{"formula": "monoclinic Tl₂TeSe₃", "sg": "C2/c, No. 15", "xc": "r2SCAN+rVV10", "avg. Bader vol. (Tl) [Å^3]": 29.6, "avg. Bader vol. (Te) [Å^3]": 25.2, "avg. Bader vol. (Se) [Å^3]": 30.9}
{"formula": "tetragonal Y₂Pt₄Ge₃Si", "sg": "P-4m2, No. 115", "xc": "r²SCAN", "avg. Bader vol. (Y) [Å^3]": 15.5, "avg. Bader vol. (Pt) [Å^3]": 23.2, "avg. Bader vol. (Ge) [Å^3]": 15.0, "avg. Bader vol. (Si) [Å^3]": 12.3}
{"formula": "monoclinic RbNiNpS₄", "sg": "P2₁/m, No. 11", "xc": "r²SCAN", "avg. Bader vol. (Rb) [Å^3]": 27.7, "avg. Bader vol. (Ni) [Å^3]": 11.8, "avg. Bader vol. (Np) [Å^3]": 18.5, "avg. Bader vol. (S) [Å^3]": 27.3}
{"formula": "cubic Na₃SeF", "sg": "Pm-3m, No. 221", "xc": "r²SCAN", "avg. Bader vol. (Na) [Å^3]": 9.1, "avg. Bader vol. (Se) [Å^3]": 46.9, "avg. Bader vol. (F) [Å^3]": 15.8}
{"formula": "monoclinic RbTl₅Br₆", "sg": "C2/m, No. 12", "xc": "r2SCAN+rVV10", "avg. Bader vol. (Rb) [Å^3]": 28.5, "avg. Bader vol. (Tl) [Å^3]": 33.3, "avg. Bader vol. (Br) [Å^3]": 40.6}
{"formula": "rhombohedral HfZr₃Nb₈", "sg": "R3m, No. 160", "xc": "r²SCAN", "avg. Bader vol. (Hf) [Å^3]": 18.0, "avg. Bader vol. (Zr) [Å^3]": 17.2, "avg. Bader vol. (Nb) [Å^3]": 21.4}
{"formula": "monoclinic Hf₂TiS₄", "sg": "C2/m, No. 12", "xc": "r²SCAN", "avg. Bader vol. (Hf) [Å^3]": 12.8, "avg. Bader vol. (Ti) [Å^3]": 10.6, "avg. Bader vol. (S) [Å^3]": 24.1}
{"formula": "orthorhombic Ba₂CuAsP", "sg": "Cmc2₁, No. 36", "xc": "r2SCAN+rVV10", "avg. Bader vol. (Ba) [Å^3]": 28.9, "avg. Bader vol. (Cu) [Å^3]": 17.5, "avg. Bader vol. (As) [Å^3]": 39.8, "avg. Bader vol. (P) [Å^3]": 30.7}
{"formula": "monoclinic Ba₃Pt₂Au₄", "sg": "C2/m, No. 12", "xc": "r²SCAN", "avg. Bader vol. (Ba) [Å^3]": 25.8, "avg. Bader vol. (Pt) [Å^3]": 28.9, "avg. Bader vol. (Au) [Å^3]": 28.1}
{"formula": "Cs2Cu(SeO4)2", "sg": "P-1", "xc": "r2SCAN+U", "avg. Bader vol. (Cs) [Å^3]": 37.6, "avg. Bader vol. (Cu) [Å^3]": 12.6, "avg. Bader vol. (Se) [Å^3]": 8.4, "avg. Bader vol. (O) [Å^3]": 17.7}
{"formula": "Ca3PbPo4", "sg": "Pmmm", "xc": "r2SCAN+rVV10", "avg. Bader vol. (Ca) [Å^3]": 15.5, "avg. Bader vol. (Pb) [Å^3]": 28.2, "avg. Bader vol. (Po) [Å^3]": 51.3}
{"formula": "VRh2Ir8", "sg": "C2/m", "xc": "r²SCAN", "avg. Bader vol. (V) [Å^3]": 8.3, "avg. Bader vol. (Rh) [Å^3]": 13.1, "avg. Bader vol. (Ir) [Å^3]": 14.9}
{"formula": "monoclinic Rb₄Hg₂O", "sg": "C2/m, No. 12", "xc": "r²SCAN", "avg. Bader vol. (Rb) [Å^3]": 35.5, "avg. Bader vol. (Hg) [Å^3]": 52.5, "avg. Bader vol. (O) [Å^3]": 22.6}
{"formula": "tetragonal Pr₂Pd₂In", "sg": "P4/mbm, No. 127", "xc": "r²SCAN", "avg. Bader vol. (Pr) [Å^3]": 21.1, "avg. Bader vol. (Pd) [Å^3]": 24.9, "avg. Bader vol. (In) [Å^3]": 29.0}
{"formula": "hexagonal Mg₃RuRh₂Sn₃", "sg": "P-62m, No. 189", "xc": "r²SCAN", "avg. Bader vol. (Mg) [Å^3]": 5.9, "avg. Bader vol. (Ru) [Å^3]": 22.2, "avg. Bader vol. (Rh) [Å^3]": 26.5, "avg. Bader vol. (Sn) [Å^3]": 22.7}
{"formula": "triclinic Hg₂Te₂Cl", "sg": "P-1, No. 2", "xc": "r2SCAN+rVV10", "avg. Bader vol. (Hg) [Å^3]": 28.3, "avg. Bader vol. (Te) [Å^3]": 36.4, "avg. Bader vol. (Cl) [Å^3]": 29.2}
{"formula": "orthorhombic Ni₃Pt", "sg": "Cmcm, No. 63", "xc": "r²SCAN", "avg. Bader vol. (Ni) [Å^3]": 10.6, "avg. Bader vol. (Pt) [Å^3]": 16.2}
{"formula": "LaPS4", "sg": "P21/m", "xc": "r2SCAN+rVV10", "avg. Bader vol. (La) [Å^3]": 21.5, "avg. Bader vol. (P) [Å^3]": 9.9, "avg. Bader vol. (S) [Å^3]": 29.2}
{"formula": "monoclinic C₈H₁₃NO₃S", "sg": "P2₁, No. 4", "xc": "r2SCAN+rVV10", "avg. Bader vol. (C) [Å^3]": 7.8, "avg. Bader vol. (H) [Å^3]": 6.4, "avg. Bader vol. (O) [Å^3]": 16.6, "avg. Bader vol. (N) [Å^3]": 14.0, "avg. Bader vol. (S) [Å^3]": 27.3}
{"formula": "rhombohedral BaCdPH", "sg": "R-3m, No. 166", "xc": "r²SCAN", "avg. Bader vol. (Ba) [Å^3]": 27.1, "avg. Bader vol. (Cd) [Å^3]": 23.3, "avg. Bader vol. (P) [Å^3]": 31.7, "avg. Bader vol. (H) [Å^3]": 11.2}
{"formula": "tetragonal HfFe₂Si₂", "sg": "I4/mmm, No. 139", "xc": "r²SCAN", "avg. Bader vol. (Hf) [Å^3]": 13.7, "avg. Bader vol. (Fe) [Å^3]": 12.1, "avg. Bader vol. (Si) [Å^3]": 16.1}
{"formula": "Na5SrBr7", "sg": "Cmcm", "xc": "r2SCAN+rVV10", "avg. Bader vol. (Na) [Å^3]": 9.4, "avg. Bader vol. (Sr) [Å^3]": 19.7, "avg. Bader vol. (Br) [Å^3]": 40.9}
{"formula": "tetragonal SrIr₂Zn₂", "sg": "I4/mmm, No. 139", "xc": "r²SCAN", "avg. Bader vol. (Sr) [Å^3]": 17.4, "avg. Bader vol. (Ir) [Å^3]": 24.9, "avg. Bader vol. (Zn) [Å^3]": 14.2}
{"formula": "orthorhombic CsLaTeCl₂", "sg": "Cmcm, No. 63", "xc": "r2SCAN+rVV10", "avg. Bader vol. (Cs) [Å^3]": 37.6, "avg. Bader vol. (La) [Å^3]": 22.9, "avg. Bader vol. (Te) [Å^3]": 52.7, "avg. Bader vol. (Cl) [Å^3]": 36.6}
{"formula": "orthorhombic Ca₂InGe", "sg": "Amm2, No. 38", "xc": "r²SCAN", "avg. Bader vol. (Ca) [Å^3]": 16.0, "avg. Bader vol. (In) [Å^3]": 40.0, "avg. Bader vol. (Ge) [Å^3]": 39.4}
{"formula": "C18H14N4O2", "sg": "P-1", "xc": "r2SCAN+rVV10", "avg. Bader vol. (C) [Å^3]": 9.4, "avg. Bader vol. (H) [Å^3]": 5.3, "avg. Bader vol. (O) [Å^3]": 17.2, "avg. Bader vol. (N) [Å^3]": 15.5}
{"formula": "C14 Laves phase KPb₂", "xc": "r²SCAN", "avg. Bader vol. (K) [Å^3]": 23.9, "avg. Bader vol. (Pb) [Å^3]": 40.9}
{"formula": "tetragonal HfZrMoAu", "sg": "P4mm, No. 99", "xc": "r²SCAN", "avg. Bader vol. (Hf) [Å^3]": 14.8, "avg. Bader vol. (Zr) [Å^3]": 14.7, "avg. Bader vol. (Mo) [Å^3]": 21.6, "avg. Bader vol. (Au) [Å^3]": 24.8}
{"formula": "monoclinic Ca₂Ga₂Al", "sg": "C2/m, No. 12", "xc": "r²SCAN", "avg. Bader vol. (Ca) [Å^3]": 15.4, "avg. Bader vol. (Ga) [Å^3]": 33.7, "avg. Bader vol. (Al) [Å^3]": 18.6}
{"formula": "monoclinic HfTi₃Si₄", "sg": "Pm, No. 6", "xc": "r²SCAN", "avg. Bader vol. (Hf) [Å^3]": 14.2, "avg. Bader vol. (Ti) [Å^3]": 10.8, "avg. Bader vol. (Si) [Å^3]": 19.0}
{"formula": "tetragonal ScGa₅Al", "sg": "P4/mmm, No. 123", "xc": "r²SCAN", "avg. Bader vol. (Sc) [Å^3]": 11.6, "avg. Bader vol. (Ga) [Å^3]": 21.4, "avg. Bader vol. (Al) [Å^3]": 8.7}
{"formula": "hexagonal URhAl", "sg": "P-62m, No. 189", "xc": "r²SCAN", "avg. Bader vol. (U) [Å^3]": 20.8, "avg. Bader vol. (Rh) [Å^3]": 25.5, "avg. Bader vol. (Al) [Å^3]": 10.4}